With r2SCAN + SOC, we obtain for BWO (Bi<sub>2</sub>WO<sub>6</sub>) (space group No. 136) a S (undoped, 900 K) of -77 μV/K.

With r2SCAN, we obtain for Ba<sub>3</sub>SrMg<sub>4</sub>F<sub>16</sub> (space group No. 8) a nearest-neighbour Mg–F distance of 1.93 Å, a nearest-neighbour Sr–F distance of 2.47 Å and a nearest-neighbour Ba–F distance of 2.58 Å.

With r2SCAN+rVV10 and r2SCAN, we obtain for Ba2MgSnS5 (space group Cmc21) a wavenumber of the most intense infrared band of 246 cm-1, a highest infrared intensity among the vibrational modes of 514 km/mol, a total infrared absorption intensity of 3306 km/mol and a wavenumber of the highest-lying longitudinal polar phonon of 385 cm-1.

With r2SCAN, we obtain for Mg6SeS5 (space group C2/m) a hole Fröhlich polaron binding energy of 119 meV and a Fröhlich polaron binding energy E<sub>p</sub> (electron) of 64 meV.